Computed values

GaTaO4 (C2/m) was studied in vdW-DF (remark: doubtful), where its CBM effective mass equals 1.48 mₑ. Mg3ZnSn2O8 (R-3m) was studied in BLYP, where its CBM effective mass equals 0.27 mₑ. Ba4SrO5 (I4/m) was studied in DFT-r2SCAN (remark: doubtful), where its CBM effective mass equals 0.52 mₑ. Sr2Zn2Sb2O (P63/mmc) was studied in DFT-PBEsol, where its CBM effective mass equals 0.25 mₑ.